DFT results

When the reaction O-H* + Si3H8 → O-SiH2(SiH3)* + SiH4 on OH-terminated amorphous SiO2 (4.1 OH nm⁻²) (in-plane cell area 1.45 nm², pressure of the gas 10 Pa) is calculated with transition-state theory on HSE06-D3(BJ)//r2SCAN+rVV10 (remark: r2SCAN+rVV10 missed its lab check on sticking probabilities; one patch of a glass that a learned potential made; the slab has a lower form; with estimated vibrations), the log10 of the net rate per site in s⁻¹, ignoring competing reactions (150 °C) is -14.1, the log10 of the net rate per site in s⁻¹, ignoring competing reactions (250 °C) is -11.6, the log10 of the net rate per site in s⁻¹, ignoring competing reactions (350 °C) is -10.0 and the log10 of the net rate per site in s⁻¹, ignoring competing reactions (450 °C) is -8.7.